When V_C-mediated N_C diffusion in 3C-silicon carbide (charge state +2, unpaired electrons: 1) is calculated with HSE06 (remark: this method missed its lab check), the 3D migration barrier is 4.47 eV.

When interstitial H (H_i) diffusion in hexagonal lanthana (charge state -1) is calculated with HSE06 (remark: this method missed its lab check), the (0 0 1) in-plane migration barrier is 1.17 eV.

We ran HSE06 on V_Zn-mediated Al_Zn diffusion in zinc blende ZnS (charge state -1) (remark: this method missed its lab check) and found that its 3D migration barrier is 1.51 eV.

When interstitial As (As_i) diffusion in θ-aluminum oxide (charge state -1) is calculated with HSE06, the migration barrier Em in the [0 1 0] direction is 0.26 eV.

When interstitial B (B_i) diffusion in orthorhombic yttrium fluoride (charge state +3) is calculated with RPA+ on r²SCAN's orbitals (remark: this method missed its lab check), the activation energy for migration along [0 1 0] is 1.29 eV.

We ran CCSD(T) embedded in RPA+ on Ge migration by the interstitial mechanism in BN (zinc-blende, charge 0) (remark: The region's orbitals weren't clearly set apart from the rest in both structures, so the two regions may not be alike; this method missed its lab check) and found that its 3D migration barrier is 6.13 eV.

We ran RPA+ on HSE06's orbitals on V_Ga-mediated Zn_Ga diffusion in wurtzite gallium nitride (charge state -4) (remark: The guest and the vacancy have formal charges of one sign, so they may repel, and be kept together only by the definition; this method missed its lab check) and found that its (0 0 1) in-plane migration barrier is 2.25 eV.

We ran RPA+ on HSE06's orbitals on V_O-mediated N_O diffusion in polar orthorhombic hafnia (charge state -1) (remark: The program warned of excitonic_instability at the lowest form or on the highest hop, so an electronic state may not be the lowest; At the highest saddle the closed shell isn't the lowest electronic state; If the spin changes on the way, to 2 unpaired electrons, the barrier in HSE06 could be as low as 3.03 eV; The program warned of excitonic_instability and gap_may_close; this method missed its lab check) and found that its activation energy for migration along [0 0 1] is 2.99 eV.

We ran r2SCAN on K migration by the interstitial mechanism in InGaAs2 (P-4m2) (ordered zinc-blende, charge +1) and found that its 3D migration barrier is 1.04 eV and its Em in the (0 0 1) plane (upper bound) is 1.07 eV.

When V_P-mediated Se_P diffusion in zinc blende gallium phosphide (charge state -2) is calculated with HSE06, the 3D migration barrier is 3.06 eV and the maximum E_saddle among steps that move the dopant is 2.67 eV.

We ran HSE06 on V_In-mediated Sn_In diffusion in zinc blende indium phosphide (charge state -2) and found that its 3D migration barrier is 2.09 eV and its maximum E_saddle among steps that move the dopant is 2.09 eV.

We ran HSE06 on a learned potential's paths on Be diffusion via vacancies in monoclinic beryllium diphosphide (#15) (ion charge: 2, path: the easiest) and found that its migration barrier is 2.45 eV.

When interstitial K (K_i) diffusion in ordered ferroelectric HZO (charge state +1) is calculated with RPA+ on r²SCAN's orbitals (remark: this method missed its lab check), the activation energy for migration along [0 0 1] is 1.61 eV.

We ran CCSD(T) embedded in RPA+ on Sc migration by the vacancy mechanism in Sc2O3 (bixbyite, charge -3) (remark: not checked against measurements) and found that its 2NN hop barrier (d = 3.26 Å) is 2.89 eV.

When interstitial S (S_i) diffusion in α-quartz silica (charge state -2) is calculated with HSE06, the migration barrier Em in the [0 0 1] direction is 0.48 eV.

When interstitial Pd (Pd_i) diffusion in zinc blende gallium arsenide (charge state 0) is calculated with RPA+ on HSE06's orbitals, the 3D migration barrier is 0.07 eV.